Calculated properties

- alpha-GaN, S–vacancy complex (S_N–V_Ga), charge +1, spin 3/2, about C3v symmetry, nucleus: Ga with 4 N at 1.93 to 1.94 Å, 1.93 Å from the atom with the most spin, mean of 6 alike: PBEsol on HSE06 geometries (remark: the ground state is unsure; the isotropic part lacks core polarization) gallium-69 contact hyperfine constant -30.8 MHz, axial hyperfine coupling constant b of ⁶⁹Ga (with A∥ = a + 2b) 0.60 MHz